DFT results

PbBi2Te4, sheet, two layers, parallel, Te over Bi / rev-vdW-DF2 / ionisation energy: 5.3 eV
CuTaO3 (space group R-3c) / DFT-PBEsol / bulk elastic modulus: 237 GPa
NbWS2Se2 (space group Pm) / r2SCAN+D3(BJ) / mean bond length at the Nb site for 6-fold coordination: 2.515 angstrom
NiCuAl2 (space group P4/mmm) / DFT-PBEsol / electronic DOS in a window of about ±0.4 eV centered on the Fermi energy: 0.243 states/eV per atom
NaLiTaNbO6 (space group R3), 2 + 2 superlattice / SevenNet-0 (machine-learned potential) / atomic volume: 12 Å³/atom
MgCdO2 (space group P4/mmm) / DFT-PBEsol / formation enthalpy: -1.8 eV per atom
TaGeSi (space group Fdd2) / DFT-PBE / electronic DOS in a window of about ±0.4 eV centered on the Fermi energy: 0.350 states/eV per atom
Ru2ZnGe (space group P4/mmm) / BLYP / electronic DOS in a window of about ±0.4 eV centered on the Fermi energy: 1.014 states/eV per atom